Computed values

Bi4SnLa8Te3 [R-3m], Mo_Bi (site 1 of 2), 1 in 8 by PET-OMat-S (machine-learned potential) => ΔE_sub 5.03 eV
Sc3Ru2PdIn3 [P-62m] by PBEsol+DMFT => largest screened d-shell local moment in the paramagnetic phase 0.109 μB, maximum equal-time d-shell moment 1.472 μB, effective mass enhancement 1.059
CrCoP2 [P21/m], Fe_Co, 12.5% Fe by DFT-r2SCAN => a 5.171 angstrom, lattice parameter b 3.102 angstrom, cell length c 5.796 angstrom, mean dopant–neighbour distance over the 6 closest atoms 2.288 angstrom, relative variation of the volume per atom -0.076 %
Ge8SSe6Te [P1] by DFT-HSE06 (remark: doubtful) => calculated largest gap near EF 0.608 eV, calculated energy gap between occupied and unoccupied states 0.608 eV
Cd2OSe [I-42d] by SevenNet-0+D3(BJ) (machine-learned potential) => formation enthalpy -0.76 eV/atom
Cu4Ni3 [C2/m] by DFT-r2SCAN => minimum interatomic distance 2.362 angstrom
AlNb4GeC2 [P-6m2], (11-20) slab, 6.3 Å film by rev-vdW-DF2 (remark: doubtful) => average DOS within approximately ±0.2 eV of the Fermi level 0.607 states/eV per atom
α-AlTi3C2, Sb_Al, 1 in 8 by DFT-HSE06 => ΔE_sub -0.58 eV
CdHgZnSe3 [P3m1], Cu substituting for Zn (site 1 of 2), 1 in 6 by DFT (LDA) (remark: doubtful: the moment doesn't fit the electron count, so bands are partly filled on this k-mesh) => cell spin magnetic moment 0.742 μB, highest spin magnetic moment among all atomic sites 0.205 μB
IrRu2Sc3 [P4/mmm], Ir_Sc^{×} (next to 8 Ru), 24-atom cell, from the pure elements by DFT-r2SCAN (remark: doubtful) => energy of formation 1.13 eV
LuHOSe [P21/m], (100) slab, 5.1 Å film by DFT-r2SCAN => E_vac − E_VBM 5.59 eV
SnGe2 [Imma], (110) surface, 11.9 Å film, hydrogen-capped by HSEsol => calculated band gap 1.24 eV
Ni3Ca2P4 [P-4m2], V_Ni^{×} (site 2 of 3), 36-atom cell by DFT (LDA) => average DOS within approximately ±0.4 eV of the Fermi level 0.491 states/eV per atom
Nb4Ta [I4/m] by DFT-HSE06 => calculated band gap 0.00 eV
Ca4MgSe5 [R-3m] by DFT-HSE06 => a 4.134 angstrom, cell length c 50.70 angstrom
double perovskite RuNiLa2O6, (010) slab, 8.5 Å film by DFT-HSE06 => magnetic moment 0.40 μ_B/atom